{"compound": "interstitial H in amorphous In-Sb oxide (In:Sb = 5:1)", "system": "mean over sites", "method": "HSE06 (relaxed in HSE06)", "remark": "a learned potential made the glass; not checked against measurements; in r2SCAN it would probably ionise first at some sites", "lowest elementary-step migration energy of metal-bound H to another metal, charge -1 [eV]": 0.55}
{"compound": "amorphous oxide of In and Zn in the atomic ratio 1:5", "system": "Zn atom (bonded to 4 O; 2.61 Å from the defect) at interstitial H (charge -1; as H on metal; nearest metals Zn at 1.6 Å, Zn at 1.6 Å, Zn at 2.6 Å, Zn at 2.7 Å and Zn at 2.9 Å)", "method": "LAK on r2SCAN geometries", "remark": "such values missed their lab check; a learned potential made the glass; the structure isn't a minimum in HSE06; usually not the lowest form at this charge; includes a lasting rearrangement of the glass", "⁶⁷Zn NMR quadrupolar coupling parameter C_Q [MHz]": 19.9}
{"compound": "fluorinated monoclinic HfO2(-111), with 18.3 F per nm²", "system": "C atom (bonded to 3 H and C, and to Hf of the surface) of intact adsorbed AlMe2(OiPr), coverage 0.76 per nm²", "method": "r2SCAN ΔSCF on r2SCAN+rVV10 geometries", "remark": "not checked against measurements; the surface is metastable, as it has a lower form; a bond of the surface opens", "C 1s core-level shift with respect to C bound to 3 H and one C in gas-phase dimethylaluminum isopropoxide (DMAI) [eV]": 2.03, "initial-state part of the C 1s shift (relative to C bonded to 3 H and C in gaseous AlMe2(OiPr)) [eV]": 2.97, "core-hole screening contribution to the C 1s shift relative to C bonded to 3 H and C in gaseous dimethylaluminium isopropoxide [eV]": -0.94}
{"compound": "water attack on cluster-modeled SiO2 (Si(OSiH3)(OH)2-OH) with Si-O bond rupture in aqueous solution", "system": "3 further explicit waters, in pure water, associative path", "method": "B3LYP-D4/C-PCM", "remark": "this method missed its lab check", "ΔG at 25 °C from the lower to the upper of the two points defining the ωB97M-V barrier [kJ mol⁻¹]": 89.5}
{"compound": "interstitial O near the interface of amorphous Al2O3 on amorphous InGaZnO4", "system": "0.9 Å into the amorphous Al2O3 from interface 2, bonded to 2 O at charge +2, bonded to 3 Al at charge -2", "method": "hybrid DFT (HSE06)", "remark": "one site in one model; its depth differs with its charge", "total spin magnetic moment (q = +1) [Bohr magnetons]": 1, "minimum bond length at the O atom (O–O bond), charge state +1 [Å]": 1.301, "IAO charge of the O atom, charge state +1 [e]": -0.12, "max. Hirshfeld spin per atom (O, q = +1) [Bohr magnetons]": 0.55}
{"compound": "wurtzite AlN", "system": "germanium incorporated on the aluminum sublattice paired with a vacant aluminum site, charge +1, spin 3/2, about Cs symmetry, nucleus: N with 3 Al at 1.88 Å, 3.48 Å from the atom with the most spin", "method": "DD-PBE0 on HSE06 geometries", "¹⁴N isotropic hyperfine coupling constant [MHz]": 8.60, "dipolar hyperfine coupling T of ¹⁴N (A∥ = A_iso + 2T) [MHz]": 12.2, "¹⁴N nuclear quadrupole coupling constant [MHz]": 5.42, "site spin magnetisation (Voronoi-cell integration) [electrons]": 0.806}
{"compound": "wurtzite ZnO", "space_group": "P63mc", "system": "Pd on Zn's site, charge +1, spin 3/2, about C3v symmetry, nucleus: Pd with 4 O at 2.03 to 2.06 Å, part of the defect and with the most spin", "method": "PBEsol on HSE06 geometries", "remark": "transition-metal guests' couplings missed their lab check; the orbital term is left out, and may be large", "axial term (A∥ − a)/2 of the hyperfine interaction with the palladium-105 nucleus [MHz]": 1.36}
{"compound": "the reaction AlH(CH3)2* → Al(CH3)2* + H* on Al/Co-terminated CoAl(110) precovered with 6.6 CH3 per nm²", "system": "0.91 nm² cell", "method": "optB88-vdW//rev-vdW-DF2", "remark": "the same calculation in rev-vdW-DF2 missed its lab check on clean surfaces' barriers", "transition-state energy relative to the gas-phase reactant [eV]": -1.59, "ΔΔE_TS (covered − clean, each vs. gas phase) [eV]": 0.85}
{"compound": "2H-WSe2", "space_group": "P63/mmc", "system": "chlorine incorporated on the selenium sublattice paired with chlorine incorporated on the selenium sublattice, 2H polytype, at the measured lattice, charge -1, C2v but nearly D3h symmetry, atom: one of the defect's two Cl, with 3 W as neighbours", "method": "DFT (r2SCAN)", "single-atom spring constant k_max along the stiffest direction with all other atoms clamped [eV/Å²]": 6.64, "second-largest eigenvalue of the single-atom Hessian (all other atoms frozen) [eV/Å²]": 5.42, "minimum principal value of the onsite force-constant tensor Φii (all other atoms clamped) [eV/Å²]": 4.64}
{"compound": "SiO2/GaN structure with polar interfaces", "system": "N atom (bonded to 1 Ge at 1.87 Å and 3 Ga at 1.97 to 2.02 Å; bonded to the added Ge; 1.4 Å into the GaN from the interface at the Ga face (0001) of GaN) at a Ga dangling bond (backed by three N) with Ge in place of the Ga (charge +1; spin moment 1 μB; 0.7 Å into the GaN from the interface at the Ga face (0001) of GaN) in a stack", "method": "PBEsol ΔSCF on HSE06 geometries", "remark": "atoms' shifts narrowly missed their lab check; one small model of the interface", "initial-state component of the N 1s binding-energy shift, referenced to the average peak position inside the pristine GaN [eV]": 0.63, "final-state contribution to the N 1s binding-energy shift relative to the mean line inside defect-free GaN [eV]": -0.11}
{"compound": "Si(100)-(2×1), with one H on each dimer atom", "system": "one impact of a neutral 50 eV Ar atom, incident along the normal, on a line that passes 0.35 Å from H 1.4 Å above the top and 0.28 Å from Si at the top, slab at 0 K, depths below the host's highest atom, negative above it", "method": "r2SCAN molecular dynamics", "remark": "one trajectory, not a mean", "nearest-neighbor distance of the projectile at t = 23.9 fs [Å]": 1.42, "nearest-neighbor distance of the projectile at t = 34.4 fs [Å]": 2.42, "nearest-neighbor distance of the projectile at t = 97.6 fs [Å]": 2.87, "nearest-neighbor distance of the projectile at t = 192.2 fs [Å]": 2.69, "nearest-neighbor distance of the projectile at t = 242.8 fs [Å]": 3.21, "nearest-neighbor distance of the projectile at t = 311 fs [Å]": 3.62}
{"compound": "thermal ALD of Ru on Ru(10-15) using Ru(chd)(CO)3 followed by O2 and then H2", "system": "doses: 10 Pa for 2 s then 100 Pa for 10 s then 100 Pa for 10 s, with 5 s purges, chd: 1,3-cyclohexadiene", "method": "a mean-field microkinetic model on r2SCAN+rVV10//rev-vdW-DF2 (worse than guessing on published processes)", "remark": "this model missed its lab check; every site acts as a step edge in the model; the precursor already loosens a ligand as it lands; the model has no sink for the precursor's carbon, so any that stays limits growth; no sign that the precursor is stable; saturation is unsure, as dense layers rebuild the surface; the window has gaps; near this end, the cycles swing, perhaps falsely, and their mean is taken", "atomic layer deposition window, upper temperature (scanned 50–400 °C) [°C]": 175}
{"compound": "dissociation of adsorbed SiH4 into SiH3* and H* on the Ru/Si-terminated (110) surface of CsCl-type RuSi at an O precoverage of 13.4 nm⁻²", "system": "0.97 nm² cell", "method": "r2SCAN+rVV10//rev-vdW-DF2", "remark": "the same calculation in rev-vdW-DF2 missed its lab check on clean surfaces' barriers; the layer has a lower arrangement that the search missed; the surface itself rearranges; counts from the reactant's rearranged layer; the top may be too high, as its layer is in a higher form than the reactant's; may include a further rebuilding of the surface; DFT didn't follow the whole path; an earlier saddle may be higher", "transition-state energy relative to the gas-phase reactant [eV]": 0.01}
{"compound": "Si–As bond breaking in the As-doped Si model cluster SiH2(OH)–AsH2 by NH2O⁻ in water", "system": "3 further explicit waters, etchant at 1 mol/L, associative path", "method": "ωB97M-V/SMD//B3LYP-D4", "remark": "this method missed its lab check; in ωB97M-V/SMD it lies below a neighboring minimum, so is no barrier from that side", "ΔG‡(TS2) with respect to the separated reactants for Si–As bond scission at 25 °C [kJ mol⁻¹]": -14.7}
{"compound": "C", "space_group": "Fd-3m", "system": "Pt on C's site, charge -1, spin 3/2, about Td symmetry, nucleus: Pt with 4 C at 1.88 Å, part of the defect and with the most spin", "method": "PBEsol on HSE06 geometries", "remark": "transition-metal guests' couplings missed their lab check; the orbital term is left out, and may be large", "¹⁹⁵Pt dipolar hyperfine constant A_dip (A∥ = A_iso + 2A_dip) [MHz]": 0.00}
{"compound": "As vacancy near the interface of Al2O3 on As-terminated In0.5Ga0.5As(001)", "system": "6.8 Å into the In0.5Ga0.5As from interface 1, the upper As-terminated (001) face of In0.5Ga0.5As against Al2O3, at a site bonded to 2 Ga + 2 In", "method": "DFT (r2SCAN)", "remark": "one site in one model; one charge is only metastable; the defect moves or rebonds away from this site; includes a wider rearrangement of the stack; not converged with the cell's size; the same calculation in HSE06 missed its lab check", "defect transition level (-2/-3) above EV of In0.5Ga0.5As [eV]": 0.51}
{"compound": "amorphous In-Zn oxide (In:Zn = 5:1)", "system": "O atom (bonded to 4 In; 2.93 Å from the defect) at interstitial H (charge -1; as H on metal; nearest metals Zn at 1.8 Å, In at 2.0 Å, In at 3.3 Å, In at 3.3 Å and In at 3.4 Å)", "method": "DFT (r2SCAN)", "remark": "such values missed their lab check; a learned potential made the glass; usually not the lowest form at this charge", "nuclear quadrupole coupling constant C_Q of ¹⁷O [MHz]": -3.20, "EFG asymmetry parameter η": 0.52}
{"compound": "hydroxylated α-Al2O3(0001) surface (15.3 bridging OH nm⁻²)", "system": "reaction Cr(CO)6 → Cr(CO)5* + CO (neutral ligand's displacement), 1.37 nm² cell", "method": "transition-state theory on ωB97M-V//r2SCAN+rVV10", "remark": "not checked against measurements; the saddle may be that of another motion", "log₁₀ of the first-order rate constant for reaction from the adsorbed state, in s⁻¹, at 300 °C": 1.4, "log₁₀ of the first-order rate constant for reaction from the adsorbed state, in s⁻¹, at 400 °C": 3.2}
{"compound": "Si2Cl6 adsorbed on Si-terminated C54-TiSi2(111) precovered with 5.1 I per nm²", "system": "1.36 nm² cell", "method": "rev-vdW-DF2", "d(Cl–Si) in the adsorbate [Å]": 2.05, "d_Si–Si of the adsorbed species [Å]": 2.34}
{"compound": "amorphous Ga-Zn oxide (Ga:Zn = 1:2)", "system": "O atom (bonded to 1 Ga and 2 Zn; 2.64 Å from the defect) at an O vacancy holding two H (charge +2; as one H on metal and a hydroxyl; the missing O was bonded to 1 Ga and 3 Zn; nearest metals Ga at 1.7 Å, Zn at 2.3 Å, Zn at 2.8 Å, Zn at 3.0 Å and Zn at 3.4 Å)", "method": "LAK on r2SCAN geometries", "remark": "such values missed their lab check; a learned potential made the glass", "nuclear quadrupole coupling constant C_Q of ¹⁷O [MHz]": 4.04}
{"compound": "amorphous oxide of In and Ga in the atomic ratio 1:5", "system": "O atom (neighbours Ga at 1.82 Å (which has 4 O), In at 2.12 Å (6 O), In at 2.20 Å (6 O)), defect-free, quenched sample 7, 1 eV broadening, energy scale calibrated to ZnO's measured peak", "method": "r2SCAN with a full core hole", "remark": "such values missed their lab check; a learned potential made the glass", "oxygen K-edge XAS onset (0.25 Mb cross-section threshold) [eV]": 531.93, "center of mass of the O K-edge XAS spectrum between 528 and 548 eV [eV]": 538.60, "1st peak energy in O K-XANES (of 4 peaks) [eV]": 533.6, "position of the 2nd of 4 oxygen K-edge absorption peaks [eV]": 536.4, "O K-edge absorption peak energy (3rd of 4 peaks) [eV]": 539.1, "O K-edge XANES peak energy (peak 4 of 4) [eV]": 544.5}
{"compound": "amorphous indium gallium zinc oxide with an atomic ratio of In:Ga:Zn = 1:3:6", "system": "Zn atom (bonded to 4 O; 3.80 Å from the defect) at an O vacancy holding one H (charge -1; as H on metal; the missing O was bonded to 1 In, 1 Ga and 2 Zn; nearest metals Zn at 1.5 Å, Ga at 1.7 Å, Zn at 2.0 Å, In at 2.6 Å and Ga at 3.5 Å)", "method": "LAK on r2SCAN geometries", "remark": "such values missed their lab check; a learned potential made the glass; metals trap two of the electrons, and in HSE06 such forms are almost never as stable as charge +1", "⁶⁷Zn NMR quadrupolar coupling parameter C_Q [MHz]": 16.9}
{"compound": "Si0.5Ge0.5(100) with OH bonded to each dimer's Si and H bonded to its Ge, alternating from side to side along the dimer row", "system": "band of the Si-O stretch of OH bonded to Si (mixed with the bend of OH bonded to Si; motion of the slab's own bonds; 2 modes per cell) at the reacting site after the step O-H* + SiMe3(NMe2) → O-SiMe3* + HNMe2, 1.2 nm² cell", "method": "rev-vdW-DF2", "remark": "one random arrangement of the alloy; the product may have lower forms", "ω_harm (intensity-weighted mean) [cm⁻¹]": 775}
{"compound": "decomposition of surface-bound RhF6 to surface-bound RhF5 and F on Rh(111) with 15.9 coadsorbed Zn atoms per nm²", "system": "1.01 nm² cell", "method": "rev-vdW-DF2", "remark": "further bonds break past the saddle", "r(Rh···F) of the scissile bond in the transition structure [Å]": 2.52, "imaginary frequency of the transition state (magnitude, rigid slab) [cm⁻¹]": 78, "net Bader charge on the adsorbate in the activated complex [e]": -2.34, "change in forward activation energy on including zero-point energy [eV]": -0.04}